Relaxed structures from a DFT study of W on Si's site at the Si core of the basal 30° Shockley partial in SiC (P63mc)

They can include metastable forms and reference structures, such as a clean host or a free molecule. Learned potentials proposed many of the starting structures, and made any amorphous part.

The defect in the dipole's cell (C448Si447W, charge -2), relaxed in r2SCAN:
896
Lattice="19.1785 -20.1684 -0.681 18.2296 20.1684 0.7312 0 0 12.3107" pbc="T T T"
C 20.707 -0.309 0.02
Si 11.869 0.265 0.049
Si 17.148 0.311 0.037
Si 20.824 -2.196 0.141
C 15.395 -0.329 0.091
C 17.27 -17.955 0.185
Si 20.833 -17.333 0.191
C 20.888 -15.442 0.246
C 20.897 -5.354 0.247
Si 19.109 -4.726 0.234
C 19.052 -2.832 0.164
C 24.413 -2.843 0.201
Si 15.493 -2.218 0.197
C 15.554 -15.431 0.28
Si 19.111 -14.809 0.256
C 19.142 -12.913 0.289
C 24.502 -12.93 0.314
Si 15.584 -12.287 0.324
Si 20.925 -12.29 0.291
C 15.594 -10.4 0.325
C 20.932 -10.4 0.304
Si 17.37 -9.77 0.303
Si 22.714 -9.765 0.325
C 17.363 -7.877 0.287
C 22.705 -7.867 0.321
Si 15.584 -7.259 0.301
Si 20.92 -7.242 0.287
C 15.563 -5.373 0.275
Si 13.783 -4.755 0.314
Si 24.464 -4.712 0.288
C 13.742 -2.861 0.278
Si 10.25 -2.318 0.338
Si 26.201 -2.174 0.254
C 13.808 -12.897 0.365
C 10.258 -10.386 0.429
C 26.288 -10.41 0.386
Si 12.037 -9.773 0.377
C 12.034 -7.889 0.358
Si 10.253 -7.285 0.419
Si 26.284 -7.216 0.398
C 10.249 -5.412 0.423
C 26.277 -5.316 0.37
Si 28.071 -9.771 0.452
C 28.067 -7.865 0.478
Si 8.479 -4.785 0.496
Si 29.889 -4.704 0.549
C 8.486 -2.906 0.535
C 31.672 -5.356 0.594
C 29.934 -2.821 0.606
Si 4.996 -2.222 0.649
Si 8.666 0.247 0.592
C 3.219 -2.844 0.663
Si 31.731 -2.168 0.684
C 5.073 -0.328 0.747
C 31.847 -0.278 0.829
Si 3.323 0.312 0.774
Si 35.413 0.322 0.831
Si 30.036 0.386 0.881
C 3.425 2.202 0.871
Si 7.05 2.786 0.937
C 8.847 2.114 0.99
C 30.234 2.282 1.02
Si 33.732 2.845 0.954
C 7.09 4.683 0.996
Si 5.302 5.336 0.963
Si 7.112 7.858 1.041
Si 28.483 2.94 1.141
Si 10.699 5.295 1.123
Si 32.014 5.376 1.067
C 10.69 7.208 1.125
C 28.502 4.839 1.179
Si 26.723 5.415 1.244
C 26.711 7.303 1.235
Si 12.473 7.852 1.207
Si 28.491 7.903 1.177
C 12.465 9.75 1.216
Si 24.928 10.398 1.229
C 24.928 12.282 1.224
Si 12.471 12.923 1.247
C 24.988 2.249 1.305
C 12.498 4.682 1.26
C 23.178 4.758 1.326
Si 16.079 5.349 1.33
Si 21.407 5.372 1.346
C 16.052 7.245 1.285
C 21.382 7.268 1.312
Si 17.829 7.876 1.306
Si 23.155 7.897 1.287
C 17.818 9.766 1.293
C 23.149 9.779 1.268
Si 14.249 10.39 1.262
Si 19.597 10.399 1.293
C 14.253 12.288 1.281
C 19.602 12.294 1.299
Si 17.826 12.917 1.307
Si 23.158 12.908 1.27
C 17.851 14.806 1.337
C 23.173 14.792 1.3
Si 16.076 15.441 1.335
Si 21.408 15.431 1.335
C 14.34 2.189 1.426
C 19.704 2.216 1.433
Si 12.525 2.785 1.356
Si 17.921 2.836 1.431
Si 23.228 2.861 1.373
C 17.865 4.727 1.362
C 16.129 17.335 1.394
Si 17.916 17.966 1.413
Si 19.811 0.319 1.543
Si 25.101 0.326 1.465
C 18.001 19.86 1.49
C 18.057 -0.321 1.581
C 23.326 -0.293 1.555
Si 14.454 0.298 1.604
C 19.932 -17.959 1.715
Si 18.164 -17.328 1.732
C 16.393 -2.845 1.736
C 21.725 -2.824 1.706
Si 18.153 -2.208 1.691
Si 23.505 -2.177 1.699
C 12.662 -0.351 1.697
C 18.217 -15.438 1.789
Si 16.444 -14.805 1.819
Si 21.791 -14.816 1.795
C 21.819 -12.918 1.827
Si 18.251 -12.289 1.833
C 18.261 -10.4 1.84
Si 20.039 -9.767 1.84
C 14.696 -7.877 1.849
C 20.031 -7.872 1.828
Si 18.25 -7.251 1.819
C 18.226 -5.363 1.784
C 23.576 -5.351 1.831
Si 16.444 -4.737 1.796
Si 21.784 -4.716 1.782
Si 12.829 -2.234 1.81
C 16.473 -12.909 1.853
Si 12.926 -12.272 1.916
Si 23.606 -12.295 1.851
C 12.93 -10.391 1.907
C 23.609 -10.401 1.871
Si 14.704 -9.769 1.867
Si 25.393 -9.764 1.916
C 25.386 -7.858 1.926
Si 12.914 -7.265 1.885
Si 23.596 -7.236 1.868
C 12.895 -5.377 1.869
Si 11.114 -4.758 1.945
Si 27.185 -4.67 1.925
C 27.196 -2.769 1.853
Si 9.365 -9.774 1.976
C 9.362 -7.896 1.963
Si 7.589 -7.277 2.023
Si 28.964 -7.229 2.036
C 7.597 -5.399 2.046
C 11.067 -2.831 1.952
C 28.973 -5.336 2.054
Si 5.837 -4.75 2.105
Si 7.664 -2.259 2.117
Si 29.024 -2.144 2.13
Si 32.575 -4.715 2.154
C 5.875 -2.856 2.162
C 32.627 -2.821 2.217
Si 2.344 -2.208 2.213
C 7.826 -0.368 2.195
Si 27.587 0.541 2.178
Si 34.421 -2.195 2.259
C 2.419 -0.313 2.29
Si 0.664 0.319 2.311
Si 6.024 0.287 2.276
C 29.236 -0.293 2.443
C 34.515 -0.302 2.356
Si 32.74 0.334 2.381
C 6.125 2.173 2.443
Si 4.343 2.819 2.427
C 32.852 2.224 2.492
C 4.395 4.711 2.486
Si 9.781 2.726 2.62
Si 31.097 2.874 2.552
C 9.791 4.643 2.626
C 31.133 4.767 2.619
Si 8.001 5.308 2.559
C 8.008 7.218 2.586
C 27.615 2.354 2.701
Si 29.373 5.423 2.696
C 29.383 7.308 2.711
Si 9.793 7.848 2.654
C 9.787 9.749 2.681
Si 11.57 10.391 2.746
Si 25.86 2.905 2.813
C 25.827 4.791 2.797
Si 13.397 5.328 2.801
Si 24.06 5.393 2.845
C 13.376 7.229 2.762
C 24.044 7.284 2.823
Si 15.155 7.866 2.812
Si 20.495 7.884 2.848
Si 25.821 7.901 2.778
C 15.144 9.758 2.807
C 20.485 9.772 2.831
C 25.815 9.78 2.76
Si 16.925 10.395 2.829
Si 22.263 10.402 2.811
C 11.57 12.294 2.772
C 16.931 12.292 2.842
C 22.267 12.292 2.812
Si 15.15 12.918 2.829
Si 20.494 12.915 2.839
C 11.607 2.135 2.898
C 22.351 2.231 2.936
C 15.191 4.713 2.87
C 20.525 4.738 2.898
Si 18.748 5.36 2.893
C 18.72 7.256 2.852
C 15.176 14.808 2.859
C 20.515 14.802 2.869
Si 18.746 15.437 2.885
C 18.794 17.331 2.941
C 26.052 -0.26 3.027
C 17.036 2.206 2.98
Si 15.241 2.823 2.954
Si 20.58 2.846 2.958
C 15.403 -0.333 3.136
C 20.689 -0.31 3.107
Si 17.152 0.31 3.095
Si 22.442 0.332 3.06
C 19.047 -2.833 3.246
Si 20.816 -2.196 3.221
C 17.273 -17.954 3.262
Si 20.835 -17.333 3.266
C 20.889 -15.443 3.323
Si 19.113 -14.809 3.333
C 15.564 -5.374 3.349
C 20.894 -5.355 3.328
Si 19.106 -4.727 3.313
C 13.742 -2.866 3.335
C 24.44 -2.799 3.274
Si 15.493 -2.221 3.262
Si 26.23 -2.113 3.297
Si 11.792 0.254 3.297
C 15.557 -15.429 3.358
C 13.813 -12.894 3.444
C 19.142 -12.913 3.367
C 24.5 -12.927 3.392
Si 15.587 -12.285 3.4
Si 20.925 -12.29 3.368
C 15.595 -10.399 3.4
C 20.932 -10.4 3.381
Si 17.37 -9.77 3.38
Si 22.714 -9.766 3.404
C 12.033 -7.889 3.435
C 17.363 -7.877 3.363
C 22.704 -7.869 3.402
Si 15.584 -7.259 3.378
Si 20.919 -7.243 3.367
Si 13.784 -4.757 3.386
Si 24.476 -4.693 3.363
C 10.256 -10.384 3.507
C 26.288 -10.41 3.465
Si 12.037 -9.773 3.452
Si 28.07 -9.771 3.53
Si 10.253 -7.286 3.487
Si 26.282 -7.218 3.477
C 10.248 -5.414 3.493
C 26.275 -5.319 3.451
C 28.065 -7.865 3.556
Si 8.476 -4.791 3.585
Si 29.887 -4.697 3.622
C 8.474 -2.916 3.646
Si 10.229 -2.316 3.599
C 31.67 -5.352 3.671
C 3.22 -2.844 3.734
C 29.93 -2.806 3.681
Si 4.998 -2.222 3.718
Si 31.735 -2.181 3.761
C 5.083 -0.327 3.79
Si 3.328 0.312 3.831
Si 8.593 0.262 3.841
C 31.847 -0.289 3.916
Si 35.416 0.324 3.903
C 3.428 2.201 3.945
Si 30.075 0.361 3.972
Si 7.035 2.801 4.022
Si 33.738 2.846 4.028
Si 5.299 5.341 4.042
C 8.812 2.137 4.086
C 30.207 2.25 4.096
C 7.082 4.693 4.075
Si 32.02 5.381 4.144
Si 7.111 7.858 4.119
C 10.218 -0.507 4.161
Si 28.466 2.917 4.21
C 28.488 4.804 4.245
Si 10.7 5.295 4.198
C 10.691 7.208 4.201
C 12.503 4.687 4.332
Si 26.716 5.408 4.316
C 26.712 7.296 4.311
Si 12.474 7.851 4.284
Si 28.49 7.908 4.252
C 12.465 9.75 4.294
C 23.15 9.778 4.344
Si 14.248 10.39 4.339
Si 24.928 10.399 4.305
C 24.929 12.284 4.3
Si 12.47 12.925 4.324
Si 23.158 12.909 4.345
C 24.994 2.259 4.389
Si 12.538 2.795 4.428
Si 23.228 2.861 4.449
C 17.863 4.726 4.44
C 23.182 4.755 4.402
Si 16.078 5.348 4.408
Si 21.409 5.371 4.422
C 16.052 7.245 4.363
C 21.384 7.266 4.389
Si 17.829 7.875 4.384
Si 23.157 7.895 4.363
C 17.817 9.765 4.371
Si 19.597 10.399 4.371
C 14.253 12.29 4.358
C 19.602 12.293 4.377
Si 17.826 12.916 4.385
C 17.851 14.805 4.415
C 23.173 14.793 4.373
Si 16.077 15.441 4.411
Si 21.408 15.432 4.41
Si 25.12 0.36 4.503
C 14.356 2.191 4.498
C 19.7 2.216 4.513
Si 17.917 2.834 4.51
C 16.131 17.335 4.469
Si 17.918 17.966 4.489
C 23.357 -0.289 4.604
Si 19.796 0.319 4.625
C 18.003 19.86 4.568
C 18.037 -0.319 4.664
Si 14.538 0.297 4.667
C 19.936 -17.96 4.792
Si 18.167 -17.329 4.808
C 16.382 -2.841 4.816
C 21.731 -2.821 4.78
Si 18.145 -2.207 4.771
Si 23.508 -2.171 4.771
C 12.847 -0.366 4.754
C 18.219 -15.438 4.866
Si 16.447 -14.803 4.896
Si 21.788 -14.812 4.873
C 16.475 -12.908 4.931
C 21.818 -12.915 4.906
Si 18.252 -12.289 4.911
Si 23.605 -12.296 4.93
C 18.261 -10.4 4.918
C 23.61 -10.401 4.95
Si 14.708 -9.775 4.945
Si 20.039 -9.767 4.918
C 14.706 -7.89 4.926
C 20.029 -7.872 4.907
Si 18.247 -7.25 4.897
Si 23.597 -7.231 4.943
C 12.928 -5.416 4.946
C 18.222 -5.363 4.863
C 23.58 -5.34 4.903
Si 16.438 -4.736 4.875
Si 21.785 -4.714 4.859
C 27.195 -2.74 4.915
Si 12.874 -2.261 4.884
Si 12.926 -12.272 4.99
C 12.93 -10.391 4.984
Si 25.393 -9.763 4.995
C 9.364 -7.887 5.042
C 25.386 -7.857 5.005
Si 12.931 -7.285 4.962
Si 11.154 -4.837 5.019
Si 27.185 -4.658 4.991
C 11.167 -3.007 5.022
Si 9.366 -9.769 5.054
Si 7.588 -7.278 5.102
Si 28.963 -7.226 5.111
C 7.589 -5.404 5.126
C 28.971 -5.328 5.128
Si 5.827 -4.756 5.183
Si 32.578 -4.72 5.23
C 5.842 -2.869 5.242
Si 7.601 -2.251 5.199
Si 29.018 -2.143 5.21
C 32.635 -2.827 5.291
Si 2.352 -2.208 5.29
Si 34.428 -2.198 5.333
C 7.614 -0.358 5.295
C 2.44 -0.313 5.365
C 34.527 -0.304 5.428
Si 0.675 0.318 5.386
Si 5.928 0.302 5.367
Si 32.766 0.334 5.448
C 29.16 -0.259 5.497
C 6.101 2.187 5.524
Si 4.332 2.831 5.507
C 32.851 2.225 5.562
Si 31.093 2.868 5.625
C 4.388 4.719 5.564
Si 8.003 5.308 5.636
Si 9.8 2.739 5.688
C 9.797 4.65 5.703
C 31.132 4.76 5.687
C 8.009 7.218 5.664
Si 9.793 7.847 5.731
C 27.591 2.373 5.774
Si 29.372 5.42 5.758
C 13.374 7.227 5.84
C 29.381 7.302 5.779
C 9.788 9.749 5.758
C 25.816 9.781 5.837
Si 11.569 10.392 5.823
C 11.569 12.296 5.849
C 10.244 -0.515 5.901
Si 25.837 2.922 5.896
C 25.823 4.798 5.878
Si 13.394 5.325 5.882
Si 24.055 5.397 5.924
C 18.722 7.256 5.929
C 24.043 7.286 5.9
Si 15.154 7.865 5.89
Si 20.496 7.883 5.925
Si 25.821 7.902 5.854
C 15.143 9.757 5.885
C 20.486 9.772 5.908
Si 16.925 10.394 5.907
Si 22.263 10.402 5.888
C 16.931 12.291 5.919
C 22.268 12.293 5.889
Si 15.151 12.917 5.906
Si 20.495 12.916 5.916
C 15.178 14.807 5.935
C 20.517 14.803 5.946
C 11.637 2.153 5.958
C 22.357 2.231 6.013
Si 15.237 2.822 6.034
Si 20.581 2.845 6.035
C 15.189 4.712 5.951
C 20.528 4.737 5.974
Si 18.749 5.36 5.97
Si 18.748 15.438 5.962
C 18.798 17.332 6.018
C 25.947 -0.286 6.064
Si 22.46 0.335 6.127
Si 27.591 0.552 6.139
C 17.032 2.207 6.062
C 15.393 -0.329 6.247
C 20.704 -0.31 6.177
Si 11.869 0.265 6.205
Si 17.145 0.311 6.193
C 17.274 -17.954 6.337
Si 20.834 -17.333 6.346
C 19.051 -2.833 6.321
Si 20.821 -2.196 6.298
C 15.557 -15.429 6.433
C 20.888 -15.443 6.401
Si 19.113 -14.809 6.411
C 19.143 -12.913 6.445
Si 20.925 -12.29 6.447
C 17.363 -7.877 6.443
Si 20.919 -7.242 6.444
C 15.562 -5.373 6.43
C 20.896 -5.353 6.405
Si 19.107 -4.726 6.39
Si 24.473 -4.694 6.442
C 13.741 -2.861 6.434
C 24.431 -2.801 6.353
Si 15.492 -2.218 6.353
Si 26.211 -2.134 6.369
C 13.81 -12.897 6.518
C 24.502 -12.93 6.47
Si 15.586 -12.286 6.479
C 15.594 -10.4 6.48
C 20.933 -10.399 6.46
C 26.288 -10.409 6.542
Si 12.037 -9.772 6.532
Si 17.37 -9.77 6.458
Si 22.714 -9.763 6.481
C 12.033 -7.888 6.513
C 22.705 -7.864 6.478
Si 15.584 -7.259 6.456
C 26.279 -5.306 6.524
Si 13.783 -4.755 6.469
Si 10.249 -2.318 6.494
C 10.257 -10.385 6.583
Si 28.07 -9.77 6.607
C 28.065 -7.863 6.632
Si 10.253 -7.285 6.574
Si 26.283 -7.212 6.553
C 10.249 -5.411 6.578
C 31.673 -5.353 6.747
Si 8.479 -4.785 6.652
Si 29.891 -4.698 6.694
C 8.486 -2.906 6.691
C 29.94 -2.805 6.747
Si 8.666 0.247 6.747
C 3.219 -2.844 6.818
Si 4.996 -2.222 6.804
Si 31.751 -2.189 6.833
C 5.073 -0.328 6.902
Si 3.323 0.312 6.929
C 31.887 -0.295 6.972
Si 30.143 0.347 7.034
Si 35.424 0.323 6.977
C 3.426 2.202 7.026
C 8.847 2.113 7.145
Si 7.05 2.786 7.093
Si 33.739 2.849 7.103
Si 5.303 5.336 7.119
C 30.208 2.248 7.167
C 7.09 4.682 7.151
Si 32.019 5.378 7.218
Si 7.112 7.858 7.197
Si 28.481 2.97 7.289
C 28.496 4.832 7.316
Si 10.699 5.295 7.279
C 10.691 7.208 7.28
Si 28.491 7.906 7.327
C 12.497 4.682 7.416
Si 26.714 5.417 7.396
C 16.052 7.245 7.44
C 26.711 7.301 7.388
Si 12.473 7.852 7.362
Si 23.157 7.895 7.442
C 12.465 9.75 7.371
C 17.818 9.766 7.448
C 23.149 9.778 7.422
Si 14.248 10.39 7.417
Si 19.597 10.399 7.448
Si 24.928 10.398 7.384
C 14.253 12.289 7.436
C 24.928 12.282 7.379
Si 12.471 12.924 7.402
Si 23.158 12.908 7.425
C 24.997 2.253 7.471
Si 12.525 2.785 7.512
Si 23.227 2.862 7.532
C 17.865 4.727 7.517
C 23.183 4.755 7.481
Si 16.079 5.349 7.485
Si 21.408 5.371 7.502
C 21.384 7.266 7.467
Si 17.829 7.876 7.461
C 19.603 12.293 7.454
Si 17.826 12.916 7.462
C 17.852 14.805 7.492
C 23.173 14.792 7.455
Si 16.078 15.44 7.489
Si 21.408 15.431 7.491
C 16.133 17.334 7.546
Si 25.081 0.35 7.609
C 14.34 2.189 7.581
C 19.702 2.217 7.588
Si 17.919 2.836 7.586
Si 17.92 17.965 7.566
C 18.008 19.86 7.641
C 18.056 -0.32 7.737
C 23.342 -0.294 7.697
Si 19.809 0.32 7.7
Si 18.153 -2.208 7.848
Si 14.453 0.298 7.76
C 19.932 -17.959 7.87
Si 18.165 -17.329 7.887
C 18.217 -15.438 7.944
C 18.225 -5.363 7.94
Si 21.785 -4.714 7.938
C 16.393 -2.845 7.892
C 21.731 -2.821 7.86
Si 23.509 -2.177 7.86
C 12.662 -0.351 7.852
Si 16.445 -14.805 7.975
Si 21.791 -14.816 7.95
C 16.474 -12.91 8.008
C 21.819 -12.918 7.983
Si 18.252 -12.289 7.989
Si 23.606 -12.295 8.006
C 18.261 -10.4 7.996
C 23.61 -10.4 8.026
Si 14.704 -9.769 8.023
Si 20.039 -9.767 7.995
C 14.696 -7.877 8.004
C 20.03 -7.872 7.984
Si 12.914 -7.265 8.04
Si 18.249 -7.251 7.975
Si 23.598 -7.229 8.022
C 12.894 -5.377 8.025
C 23.581 -5.337 7.983
Si 16.443 -4.737 7.951
C 27.209 -2.727 7.99
Si 12.829 -2.234 7.965
Si 12.927 -12.271 8.067
C 12.93 -10.391 8.062
Si 9.365 -9.774 8.131
Si 25.394 -9.761 8.072
C 9.362 -7.896 8.118
C 25.387 -7.853 8.08
Si 11.114 -4.758 8.101
Si 27.191 -4.653 8.069
C 11.066 -2.831 8.108
Si 7.589 -7.277 8.178
Si 28.963 -7.227 8.187
C 7.597 -5.399 8.201
C 28.974 -5.33 8.201
Si 5.837 -4.75 8.26
Si 32.58 -4.722 8.309
C 5.875 -2.856 8.318
Si 7.664 -2.259 8.273
Si 29.056 -2.162 8.289
C 32.638 -2.828 8.369
Si 2.345 -2.208 8.368
Si 34.432 -2.199 8.411
C 7.826 -0.368 8.351
C 2.419 -0.314 8.446
Si 6.024 0.286 8.431
C 34.539 -0.305 8.502
Si 0.664 0.319 8.466
Si 32.783 0.333 8.529
Si 27.651 0.55 8.506
C 29.295 -0.297 8.57
C 6.125 2.173 8.599
C 32.855 2.225 8.635
Si 4.343 2.819 8.583
C 4.395 4.711 8.641
Si 31.097 2.867 8.708
Si 8.001 5.308 8.715
C 8.008 7.218 8.741
C 27.625 2.373 8.849
Si 9.781 2.726 8.776
C 9.791 4.643 8.781
C 31.133 4.76 8.76
Si 29.377 5.428 8.844
Si 9.793 7.848 8.809
C 9.788 9.751 8.836
C 13.376 7.229 8.917
C 29.382 7.308 8.855
Si 25.821 7.902 8.935
C 25.816 9.78 8.915
Si 11.569 10.391 8.901
C 11.57 12.295 8.926
Si 25.853 2.915 8.985
C 15.191 4.713 9.025
C 25.832 4.795 8.955
Si 13.397 5.328 8.957
Si 18.748 5.36 9.048
Si 24.059 5.394 9.005
C 18.72 7.256 9.007
C 24.045 7.285 8.978
Si 15.155 7.865 8.967
Si 20.495 7.884 9.003
C 15.144 9.757 8.962
C 20.485 9.772 8.985
Si 16.926 10.394 8.984
Si 22.263 10.402 8.965
C 16.932 12.291 8.996
C 22.267 12.292 8.966
Si 15.152 12.916 8.984
Si 20.494 12.915 8.994
C 15.179 14.806 9.013
C 20.515 14.802 9.024
Si 18.746 15.437 9.04
C 26.068 -0.254 9.149
C 11.607 2.135 9.054
C 17.036 2.207 9.135
C 22.35 2.234 9.087
Si 15.241 2.823 9.109
Si 20.578 2.847 9.112
C 20.526 4.738 9.052
C 18.793 17.331 9.097
Si 22.452 0.339 9.22
C 15.403 -0.333 9.291
C 20.697 -0.309 9.255
Si 17.152 0.311 9.25
C 17.273 -17.955 9.416
Si 20.834 -17.334 9.422
C 19.05 -2.832 9.4
C 24.451 -2.789 9.431
Si 15.493 -2.221 9.418
Si 20.821 -2.195 9.379
C 15.555 -15.43 9.512
C 20.888 -15.443 9.479
Si 19.112 -14.81 9.489
C 19.142 -12.913 9.522
C 24.5 -12.927 9.547
Si 20.925 -12.291 9.524
C 20.932 -10.4 9.537
Si 17.37 -9.77 9.535
C 17.363 -7.877 9.519
Si 15.584 -7.259 9.534
Si 20.919 -7.242 9.521
C 15.563 -5.374 9.505
C 20.896 -5.353 9.483
Si 13.784 -4.757 9.542
Si 19.107 -4.726 9.468
Si 24.481 -4.687 9.522
C 13.742 -2.866 9.491
Si 26.242 -2.113 9.466
Si 11.792 0.254 9.453
C 13.81 -12.896 9.595
Si 15.585 -12.286 9.555
C 15.594 -10.4 9.555
C 26.288 -10.409 9.619
Si 12.037 -9.773 9.608
Si 22.714 -9.765 9.558
C 12.034 -7.889 9.59
C 22.704 -7.868 9.553
Si 10.253 -7.287 9.642
Si 26.285 -7.211 9.629
C 10.248 -5.414 9.649
C 26.283 -5.305 9.6
C 10.258 -10.385 9.661
Si 28.071 -9.77 9.684
C 28.067 -7.862 9.71
Si 8.476 -4.791 9.74
C 31.676 -5.359 9.826
Si 29.895 -4.713 9.772
C 8.474 -2.917 9.802
C 29.948 -2.834 9.821
Si 10.229 -2.316 9.754
C 3.219 -2.844 9.89
Si 4.997 -2.222 9.874
Si 31.752 -2.185 9.914
C 5.082 -0.327 9.946
C 31.91 -0.294 10.044
Si 3.327 0.311 9.987
Si 8.593 0.262 9.997
Si 30.161 0.345 10.093
Si 35.419 0.322 10.064
C 3.428 2.201 10.101
C 8.812 2.137 10.241
C 30.217 2.248 10.247
Si 7.035 2.801 10.178
Si 33.738 2.845 10.185
C 7.082 4.693 10.23
Si 5.299 5.341 10.197
C 10.218 -0.507 10.316
Si 32.016 5.379 10.298
Si 7.111 7.858 10.274
Si 28.477 2.951 10.369
C 28.501 4.829 10.389
Si 10.7 5.295 10.353
C 10.691 7.208 10.356
Si 12.474 7.851 10.439
Si 28.491 7.905 10.408
C 12.466 9.75 10.449
C 24.985 2.276 10.535
C 12.503 4.687 10.487
Si 26.718 5.413 10.478
C 16.052 7.245 10.518
C 21.382 7.269 10.544
C 26.712 7.3 10.466
Si 17.829 7.876 10.539
Si 23.156 7.897 10.519
C 17.818 9.766 10.526
C 23.149 9.78 10.499
Si 14.249 10.389 10.495
Si 19.597 10.399 10.526
Si 24.928 10.399 10.461
C 14.255 12.287 10.514
C 19.603 12.293 10.532
C 24.929 12.284 10.456
Si 12.473 12.921 10.48
Si 17.826 12.916 10.54
Si 23.158 12.909 10.501
C 23.173 14.793 10.528
Si 12.539 2.795 10.583
Si 23.225 2.867 10.603
C 17.863 4.726 10.595
C 23.178 4.762 10.559
Si 16.078 5.347 10.564
Si 21.406 5.374 10.579
C 17.851 14.805 10.57
Si 16.077 15.441 10.569
Si 21.408 15.432 10.566
C 16.131 17.335 10.627
Si 17.918 17.965 10.646
Si 25.164 0.378 10.682
C 14.357 2.191 10.653
C 19.701 2.216 10.667
Si 17.918 2.834 10.665
C 18.004 19.86 10.725
C 18.041 -0.319 10.817
C 23.366 -0.274 10.752
Si 14.538 0.297 10.822
Si 19.803 0.318 10.779
C 19.934 -17.96 10.948
C 21.739 -2.816 10.933
Si 18.147 -2.207 10.926
Si 23.525 -2.161 10.939
C 12.847 -0.366 10.909
Si 18.164 -17.33 10.966
C 18.217 -15.439 11.022
Si 21.788 -14.812 11.029
C 18.223 -5.363 11.018
Si 16.439 -4.735 11.03
Si 21.789 -4.711 11.013
C 16.383 -2.841 10.97
Si 12.875 -2.261 11.039
Si 16.443 -14.806 11.053
C 16.472 -12.909 11.086
C 21.818 -12.915 11.061
Si 12.924 -12.274 11.147
Si 18.251 -12.29 11.066
Si 23.606 -12.295 11.085
C 12.93 -10.392 11.14
C 18.26 -10.4 11.073
C 23.61 -10.401 11.104
Si 14.708 -9.775 11.1
Si 20.039 -9.767 11.073
Si 25.394 -9.762 11.149
C 14.706 -7.89 11.082
C 20.03 -7.872 11.061
Si 12.931 -7.285 11.118
Si 18.248 -7.25 11.052
Si 23.597 -7.235 11.095
C 12.928 -5.417 11.102
C 23.58 -5.349 11.052
C 27.206 -2.743 11.081
Si 9.367 -9.771 11.21
C 9.365 -7.888 11.197
C 25.388 -7.856 11.156
Si 11.155 -4.837 11.175
Si 27.19 -4.661 11.152
C 11.167 -3.007 11.177
Si 7.588 -7.278 11.257
Si 28.965 -7.228 11.268
C 7.589 -5.404 11.281
C 28.976 -5.333 11.283
Si 5.828 -4.756 11.338
Si 32.576 -4.719 11.39
C 5.842 -2.869 11.397
Si 7.601 -2.252 11.354
Si 2.351 -2.208 11.446
Si 29.056 -2.181 11.354
C 32.63 -2.825 11.453
Si 34.424 -2.196 11.493
C 7.614 -0.358 11.451
C 2.438 -0.313 11.522
Si 0.672 0.318 11.544
Si 5.928 0.302 11.523
C 29.352 -0.364 11.556
C 34.525 -0.304 11.59
Si 32.758 0.332 11.622
C 6.101 2.187 11.679
C 32.854 2.224 11.715
Si 4.332 2.831 11.663
C 4.388 4.719 11.719
Si 9.8 2.739 11.843
Si 31.1 2.872 11.792
C 31.132 4.764 11.839
Si 8.003 5.309 11.792
C 8.009 7.218 11.819
C 27.605 2.497 11.927
C 9.797 4.65 11.858
Si 29.371 5.419 11.928
C 29.38 7.304 11.936
Si 9.793 7.847 11.887
C 9.788 9.75 11.913
Si 25.84 2.941 12.046
C 25.817 4.818 12.036
Si 13.395 5.325 12.038
C 13.374 7.227 11.995
Si 15.154 7.864 12.045
Si 25.821 7.902 12.013
C 15.144 9.757 12.04
C 25.817 9.782 11.992
Si 11.57 10.391 11.979
Si 22.263 10.403 12.043
C 11.571 12.294 12.004
C 22.268 12.294 12.044
C 10.244 -0.515 12.056
W 27.595 0.471 12.082
C 11.638 2.153 12.113
C 15.189 4.712 12.106
C 20.526 4.738 12.129
Si 18.748 5.36 12.126
Si 24.052 5.405 12.083
C 18.721 7.256 12.085
C 24.04 7.293 12.056
Si 20.495 7.885 12.081
C 20.486 9.773 12.064
Si 16.925 10.394 12.062
C 16.931 12.291 12.074
Si 15.151 12.917 12.062
Si 20.495 12.916 12.072
C 15.177 14.807 12.092
C 20.517 14.803 12.101
Si 18.747 15.438 12.118
C 17.034 2.207 12.217
C 22.355 2.235 12.165
Si 15.238 2.822 12.189
Si 20.583 2.846 12.19
C 18.797 17.332 12.175
C 25.8 -0.411 12.256
Si 22.47 0.336 12.285
